First-principles data

Q: What does DFT (PBE) give for K₂CoCl₆ (space group Fm3̄m)?
A: The mean atomic volume is 26 Å3/atom.

Q: What does r2SCANh give for Na4SiSe4 (space group P-43n)?
A: The theoretical lowest direct bandgap is 3.69 eV, the theoretical band gap with SOC is 3.65 eV, the density is 3.27 g/cm^3 and the energy above the lowest-energy combination of other phases is -21 meV per atom.

Q: What does r2SCAN meta-GGA give for β′-Ni₂TiAl?
A: The net spin moment is 0.0 μB per atom.

Q: What does HSE06+D3 give for MgB₂O₃F(OH) (space group P2₁/c)?
A: The theoretical energy gap is 7.8 eV.

Task: estimate the HSE06 hybrid DFT result for Rb₂CuInI₆ (space group P2₁/c).
Answer: theoretical energy gap 1.1 eV

Q: What does PBEsol+U+V (U and V by linear response) give for barium manganese carbonate (space group R3̄)?
A: The maximum local magnetic moment (PBEsol+U+V) is 4.27 Bohr magnetons.

Q: What does r2SCAN meta-GGA give for RbBi₃F₁₀ (space group Fm3̄m)?
A: The net spin moment is 0.0 μB per atom.

Q: What does r2SCAN meta-GGA give for Si₂B₂O₇ (space group C2)?
A: The mean atomic volume is 11 Å3/atom.